HISS predicts that an As dangling bond (backed by three Ga) near the interface of HfO$_2$ on GaAs(110) (1.2 Å into the GaAs from interface 2, the lower (110) face of GaAs against HfO2, total charge 0, reaction: As• + H2O → As-OH + H) (remark: one path at one site in one model; the released atom ends up bonded, not free; an end point may not be fully relaxed; the end is hardly a minimum; the climb out of an intermediate well exceeds this barrier; more than one step, with one saddle converged; not checked against measurements) has a reverse barrier of 0.00 eV.
LAK on r2SCAN geometries gives the 108 O atoms in a-InGaO (In:Ga = 2:1) (quenched sample no. 7, free of defects) (remark: such values missed their lab check; a learned potential made the glass) a mean size of the quadrupole coupling C_Q of ¹⁷O (over all) of 3.40 MHz, a mean size of the quadrupole coupling C_Q of ¹⁷O (over the 55 bonded to 3 metals) of 4.31 MHz and a mean size of the quadrupole coupling C_Q of ¹⁷O (over the 52 bonded to 4 metals) of 2.46 MHz.
HSE06 on r2SCAN geometries predicts that a Ga atom (bonded to 5 O; 3.13 Å from the defect) at an O vacancy (charge 0; the missing O was bonded to 4 Ga; nearest metals Ga at 2.0 Å, Ga at 2.1 Å, Ga at 2.3 Å, Ga at 2.3 Å and Ga at 3.1 Å) in amorphous Ga2O3 (remark: such values missed their lab check; a learned potential made the glass) has a quadrupole coupling C_Q of ⁷¹Ga of 17.9 MHz.
rev-vdW-DF2 predicts that CH$_3$(ads) on O-precovered Ir(111) with an O areal density of 9.7 × 10^14 cm⁻² (cell cross-section 1.03 nm^2) (remark: this method missed its lab check on clean surfaces; the layer rearranges into a higher form than its reference, and a lower one may exist; the search may have missed a lower arrangement of the layer) has an adsorption energy (negative if bound) of -1.91 eV and a change in adsorption energy from the clean surface (positive if weaker) of 0.31 eV.
PBEsol predicts that randomly distributed Ru_Al substitutional defects in scandium trialuminide (No. 221) (Al-site fraction 16%, overall site fraction 12.0/100) has a density of states at the Fermi level of 0.46 states/(eV atom).
r2SCAN-D4//ωB97X-D3(BJ) gives the gas-phase reaction of Pt(CH$_3$)$_2$(CO) with HBr giving the oxidative-addition product PtH(CH$_3$)$_2$Br(CO) (remark: the same calculation in ωB97M-V missed its lab check on transition metals' reaction enthalpies; a species has a lower, rearranged form) a reaction enthalpy at 298 K of -71.4 kJ/mol.
r2SCAN predicts that O diffusing interstitially in cubic zinc telluride (path: the lowest for long-range travel, charge -2) (remark: not checked against measurements) has a lowest principal value of the saddle's elastic dipole less the ground state's orientation average (positive if it expands the crystal) of -10.8 eV, a middle principal value of the saddle's elastic dipole less the ground state's orientation average (positive if it expands the crystal) of -6.9 eV and a highest principal value of the saddle's elastic dipole less the ground state's orientation average (positive if it expands the crystal) of 5.4 eV.
PBEsol gives Ga-vacancy-assisted migration of Ga-site Hf in zincblende gallium monoarsenide (No. 216) (path: the lowest for long-range travel, charge -2) (remark: a rival form or path lies close; the same calculation in r2SCAN missed its lab check) a migration volume (positive if pressure raises the barrier) of 1.9 Å³, a slope of the migration barrier with tensile biaxial strain in the (001) plane (minimum over orientations) of -44 meV/%, a slope of the migration barrier with tensile biaxial strain in the (001) plane (maximum over orientations) of 29 meV/%, a slope of the migration barrier with tensile strain under uniaxial stress along [110] (minimum over orientations) of -31 meV/% and a slope of the migration barrier with tensile strain under uniaxial stress along [110] (maximum over orientations) of 39 meV/%.
r2SCAN with semicore states predicts that an O atom (bonded to 1 Ga and 2 Zn at 1.84 to 2.07 Å) in a-GaZnO (Ga:Zn = 1:1) (quenched sample no. 7, free of defects) (remark: such values missed their lab check; a learned potential made the glass) has a quadrupole coupling C_Q of ¹⁷O of 4.17 MHz.
rev-vdW-DF2 gives surface AlH(CH$_3$)$_2$ splitting into AlH(CH$_3$) and CH$_3$, all adsorbed, on Al/Co-terminated CoAl(110) precovered with 6.6 Cl per nm² (cell cross-section 0.91 nm^2) (remark: this method missed its lab check on clean surfaces' barriers; the barrier may be too high, as the path starts above the reactants' lowest state; further bonds break past the saddle) an activation barrier from the adsorbed reactant of 0.43 eV and an energy of the transition state relative to the gas-phase reactant of -1.55 eV.
r2SCAN+rVV10 predicts that HfO$_2$ in the tetragonal P42/nmc phase with 6.25% barium and 12.5% niobium substitution on the cation sublattice (no applied stress, one SQS realization with cell contents Hf$_{26}$Nb$_4$Ba$_2$O$_{64}$) (remark: this method missed its lab check; the tetragonal cell is distorted, and is tetragonal only on average) has an energy relative to the polar Pca21 phase of 16.0 meV per formula unit.
harmonic transition-state theory on rev-vdW-DF2 predicts that the reaction Rh(MeCp)(chd)* → Rh(cyclo[C(CH2)CHCHCHCH])(chd)* + H* on Rh(111) precovered with 7.6 O per nm² (1.57 nm² cell, chd: 1,3-cyclohexadiene) (remark: this method missed its lab check on clean surfaces' barriers; the layer has a lower arrangement that the search missed; the barrier may be too high, as the path starts above the reactants' lowest state; the layer rearranges into a higher form than its reference, and a lower one may exist; the search may have missed a lower arrangement of the layer; any barrier to entering the layer is left out; may be too fast, as any rise to the separated fragments isn't counted) has a log10 of the reaction probability per collision from the gas (300 °C, if the layer doesn't block it) of -1.6.
PBEsol on rescaled r2SCAN geometries gives the P interstitial in cobalt monosilicide (No. 198) (P replaces Si, displaced Si sits on a Co site, displaced Co goes off-lattice (lowest-energy site), 6 Co/2 Si neighbours, vs. gas-phase P2) (remark: not checked against measurements) a solution energy (without zero-point energy) of 4.36 eV and a solution energy (with zero-point energy from r2SCAN) of 4.41 eV.
DD-PBE0 on r2SCAN geometries predicts that W_i in amorphous GeSe (ensemble mean over amorphous models, lowest-energy site in each) (remark: not checked against measurements; a learned potential made the glass) has a transition level above valence band (+3/+1) of 0.32 eV and a transition level above valence band (+1/0) of 0.60 eV.
LAK on r2SCAN geometries gives an O atom (bonded to 3 Ga; 2.84 Å from the defect) at an O vacancy (charge 0; the missing O was bonded to 1 In, 2 Ga and 1 Zn; nearest metals Ga at 1.5 Å, Zn at 1.7 Å, Ga at 2.3 Å, In at 2.3 Å and Ga at 3.5 Å) in amorphous In-Ga-Zn-O (In:Ga:Zn = 1:4:1) (remark: such values missed their lab check; a learned potential made the glass) a quadrupole coupling C_Q of ¹⁷O of 4.74 MHz.
rev-vdW-DF2 predicts that the reaction CoCp2(g) + 5/7 (CH3)3CNH2(g) → Co(s) + 15/7 CpH(g) + 5/7 CH3C(CH2)NH2(g) (remark: this method missed its lab check, putting depositions too far uphill) has an electronic reaction energy of 0.94 eV, a reaction free energy with each gas at 1 bar (200 °C) of -0.04 eV, a reaction free energy with each gas at 1 bar (300 °C) of -0.23 eV and a reaction free energy with each gas at 1 bar (400 °C) of -0.41 eV.
PBE0-D3(BJ)/SMD//B3LYP-D4 gives Sc-O bond breaking by H$_3$PO$_4$(aq) in Sc$_2$O$_3$ modeled as a ScF$_2$(H$_2$O)-OSc(OH)$_2$(H$_2$O) cluster (1 M etchant, 3 more waters treated explicitly, bond from the metal to the incoming group forms first) (remark: this method missed its lab check; the change with temperature is unreliable; the metal has fewer neighbors than in many solids, so may react far more easily than its film; the metal may hold too few waters; ωB97M-V's barriers on metals are below measured ones; forms with a further bridge, which can be much lower, were left out) a log10 of the Eyring rate per bond in s⁻¹ (80 °C, 1 mol/L of etchant) of 6.5 and a log10 of the Eyring rate per bond in s⁻¹ (160 °C, 1 mol/L of etchant) of 7.5.
HSE06 predicts that the V_S–Ga_Sn defect complex in free-standing 1L 1T-SnS$_2$ (remark: not checked against measurements) has a formation energy when neutral (from solid Ga, α-Sn and α-S) of 1.21 eV.
PBEsol predicts that Si-site C at the coincidence heterointerface of NiSi$_2$(111) and cubic (3C) SiC(111) with both surfaces terminated by Si (interfacial solute density of one atom per 1.13 nm², 9:13 surface cells in coincidence at 13.9°, SiC side strained by 2.9% and 2.9%) (remark: not checked against measurements; an idealized interface, with no sites tried inside the SiC; the solute relaxes over 1 Å off that site) has a segregation energy from its most stable form, off the lattice sites beside an empty Si site, in bulk NiSi2 (negative if bound) (most stable site) of -1.64 eV.
HSE06 gives Al on the Si site next to Al on the Si site in β-carborundum (ground-state configuration in each charge state) (remark: not checked against measurements) a transition level above the valence band top at a hydrostatic volume change of -1.5% (0/-1) of 0.155 eV, a transition level above the valence band top at a hydrostatic volume change of +1.5% (0/-1) of 0.147 eV, a transition level above the valence band top at -2% biaxial strain in the (001) plane in the most favourable orientation (0/-1) of 0.149 eV, a transition level above the valence band top at +2% biaxial strain in the (001) plane in the most favourable orientation (0/-1) of 0.056 eV, a transition level above the valence band top at -1% strain under uniaxial stress along [110] in the most favourable orientation (0/-1) of 0.130 eV and a transition level above the valence band top at +1% strain under uniaxial stress along [110] in the most favourable orientation (0/-1) of 0.131 eV.
DD-PBE0 on HSE06 geometries gives Si on the Zr site next to Ti on the Zr site in m-zirconium(IV) oxide (charge -1, spin 1/2, about C1 symmetry, nucleus: O with 1 Ti at 2.12 Å and 3 Zr at 2.14 to 2.26 Å, 2.12 Å from the atom with the most spin) an isotropic ¹⁷O hyperfine coupling a of 2.61 MHz, an axial ¹⁷O hyperfine coupling b (A∥ = a + 2b) of -2.23 MHz, a quadrupole coupling eQVzz/h of ¹⁷O of -0.82 MHz and a net spin on the atom (in its Voronoi cell) of 0.016 electrons.
r2SCAN gives an extra Rh atom in organosilicate glass (SiCOH) with one methyl group to three Si (charge 0, mean over cells) (remark: the glass is a bond-switching model) a Bader charge of Rh (at the start of migration) of -0.25 e, a net spin moment (at the start of migration) of 1 μB, a distance from Rh to its nearest atom (at the start of migration) of 2.00 Å and a strain energy of the glass (at the start of migration) of 4.04 eV.
PBEsol on rescaled r2SCAN geometries predicts that cleavage fracture on a (100) plane decorated with Rh_Cu substitutional defects in copper (No. 225) (Rh coverage 3.92 atoms nm⁻² or 1 per 4 primitive 1×1 cells, no net cell charge, cleavage through a 1.79 Å interlayer gap) (remark: the same calculation in r2SCAN missed its lab check) has a change in the relaxed work of separation per Rh atom (its segregation energy from the crystal to the new surface, negative if it embrittles) of 0.42 eV and a relative change in the relaxed work of separation (from the pure crystal's) of 7.3 %.
rev-vdW-DF2//r2SCAN+rVV10 gives the removal of one surface atom as H2O(g) on fluorinated anatase TiO2(101), with 5.2 terminal F and 5.2 bridging F per nm², after adsorbing 3.4 HF per nm² (1.16 nm² cell) (remark: not checked against measurements; a rebuilt layer, which a real surface needn't reach; an upper bound) a removal energy (at the easiest site found, with any ligands taken from the surface) of 1.06 eV.
HSE06 ΔSCF on r2SCAN+rVV10 geometries predicts that a C atom (in C12H14Hf; bonded to 3 H and C; 2.4 Å above the adsorbate-free surface's top heavy atom) of the adsorbed product of the step O-H* + O-Hf(MeCp)2(OMe)* → (O)2Hf(MeCp)2* + MeOH (earlier: Hf(MeCp)2Me(OMe) binds at O-H and loses Me as CH4) on hydroxylated monoclinic HfO2(-111), with 2.3 terminal OH and 2.3 bridging OH per nm² (coverage 0.76 per nm²) (remark: not checked against measurements; the product may have lower forms) has a core-level C 1s binding-energy shift (relative to C bonded to 3 H and C in gaseous Hf(MeCp)2Me(OMe)) of -0.30 eV.
BEEF-vdW on rev-vdW-DF2 geometries gives an ordered monolayer of the sulfonic acid C12H26O3S (R-SO3H → RSO3* + ½ H2, R = dodecyl) on clean Pt(111) (packing density 3.75 molecules/nm², 1 per supercell) (remark: this kind of calculation missed its lab check; such changes were mostly too negative) a change in work function on coating of -0.06 eV.
r2SCAN+rVV10 gives the reaction H2Se(g) → SeH* + H* (dissociative adsorption; SeH goes to the Al atom and H to the As atom) at two bonded surface atoms (bare Al and bare As) on clean AlAs(110) surface (slab area 1.36 nm² per cell) a Se-Al distance at the transition state (a bond that the reaction forms) of 2.47 Å, a H-As distance at the transition state (a bond that the reaction forms) of 1.74 Å, a Se-H distance at the transition state (a bond that the reaction breaks) of 1.93 Å and a lower bound on the transition state's imaginary frequency of 682 cm-1.
LAK ΔSCF on r2SCAN geometries predicts that an O atom (neighbours In at 2.10 Å (which has 4 O), In at 2.17 Å (5 O), In at 2.24 Å (6 O), In at 2.41 Å (5 O); 2.57 Å from the defect) at an O vacancy (charge +2; the missing O was bonded to 3 In; nearest metals In at 2.2 Å, In at 2.4 Å, In at 2.6 Å, In at 3.0 Å and In at 3.4 Å) in am-In$_2$O$_3$ (remark: not checked against measurements; a learned potential made the glass; without the cell's charged background, about 0.2 eV higher per unit of positive charge) has a core-level O 1s binding-energy shift (relative to its element's mean in the defect-free film) of 1.25 eV.
PBEsol on r2SCAN geometries gives the In interstitial in Ta$_4$N$_5$ (No. 87) (remark: not checked against measurements; it pushes an atom of Ta off its site) a solution energy (against bulk In) of 4.73 eV.
PBEsol ΔSCF on r2SCAN+rVV10 geometries predicts that a surface N atom (bonded to H and Si, and to Si of the adsorbate; accepting an H bond from N, donating an H bond to N; level with the adsorbate-free surface's top heavy atom) beside the adsorbed product of the step N-SiH(NMe2)2* + H → N-SiH(NMe2)(NMeCH2)* + H2 (earlier: SiH(NMe2)3 binds at N-H and loses NMe2 as HNMe2) on β-Si3N4(0001) with 6.0 NH2 and 6.0 NH per nm² (coverage 0.67 per nm²) (remark: its lab check passed, but had no case like this; the product may have lower forms) has a core-level N 1s binding energy (from the vacuum level of the adsorbate-free surface, calibrated to one measured line) of 401.36 eV and a core-level N 1s binding-energy shift (relative to the substrate's own line) of 0.81 eV.
rev-vdW-DF2 predicts that SiH$_2$SiH$_2$/Si-terminated Mo$_3$Si(110) with an O precoverage of 5.9 nm⁻² (cell cross-section 1.35 nm^2) (remark: this method missed its lab check on clean surfaces; an adsorbate has partly split) has a formation energy (against SiH4(g) and H2(g)) of -1.47 eV and a change in adsorption energy from the clean surface (positive if weaker) of 0.38 eV.
RPBE on rescaled r2SCAN geometries (VASP) gives Ir substituting for Ag at the (111) coherent twin boundary in metallic silver (No. 225) (remark: not checked against measurements) a segregation energy (on the site nearest the fault plane, negative if bound) of 0.024 eV and a segregation energy (on the lowest site near the fault, negative if bound) of 0.017 eV.